DFT results

Task: estimate the AM05 result for Mg3Y2LuN3O3 (C2/m).
Answer: electron effective mass m* 0.22 m_e

Task: estimate the MS1 result for AlMn (Pm-3m, no. 221) (+2.4% biaxial strain parallel to (001), zero out-of-plane strain).
Answer: density of electronic states g(E) within roughly 0.2 eV on either side of the Fermi level 0.571 states/eV per atom, avg. Fermi velocity vF 5.083 10⁵ m/s, spin polarization near EF -21.91 %, maximum local spin moment 3.036 μ_B, energy difference ΔE with respect to the unstrained lattice 5.492 meV per atom and half-trace of the in-plane stress tensor (compression negative) -2.776 GPa
Measurements on unstrained AlMn (τ, P4/mmm) find an ordered moment of 1.94 μB (for Mn).